Computed values

[PET-OMat-S (machine-learned potential)] cubic Au3 Cu1 [#221], (110) in-plane biaxial strain of -1%: energy relative to the unstrained cell = 1.249 meV/atom, mean in-plane stress, positive in tension = -1.208 GPa
[PET-OMAD-S (machine-learned potential)] HfZrTi2Se8, sheet, +0.5% uniaxial strain in its plane, at right angles to a shortest lattice vector: energy relative to the unstrained cell = 0.203 meV/atom, uniaxial stress, positive in tension = 0.323 N/m
[PET-OMat-S+D3(BJ) (machine-learned potential)] monoclinic Li1 Nb13 O33 [#12], [100]–[010] shear strain: +1.5% (remark: doubtful: the cells may differ in a second way, such as a distortion that only some of them made, so their differences needn't come from the stated change): energy relative to the unstrained cell = 0.118 meV/atom
[HSEsol+SOC] hexagonal ordered FrZn0.5Cd0.5As [#187], (0001) in-plane biaxial strain of +1.5%, no out-of-plane cell relaxation: energy relative to the unstrained cell = 4.920 meV/atom, mean in-plane stress, positive in tension = 1.525 GPa
[MACE-MPA-0 (machine-learned potential)] Nb5Pb [Cmmm], -1% biaxial strain in the (010) plane: energy relative to the unstrained cell = 3.046 meV/atom, mean in-plane stress, positive in tension = -2.596 GPa
[r2SCAN] chalcopyrite cadmium tin arsenide, (110) in-plane biaxial strain of +1.5%: energy relative to the unstrained cell = 3.845 meV/atom, mean in-plane stress, positive in tension = 1.510 GPa
[MACE-MPA-0 (machine-learned potential)] hexagonal Cd1 Pb3 Zr5 [#193], (0001) in-plane biaxial strain of +1%: energy relative to the unstrained cell = 3.348 meV/atom, mean in-plane stress, positive in tension = 2.261 GPa
[PET-MAD-S 1.6 (machine-learned potential)] monoclinic ordered CuBS1.5Se0.5 [#7], +3% axial strain in the [100] direction: energy relative to the unstrained cell = 6.203 meV/atom, uniaxial stress, positive in tension = 4.597 GPa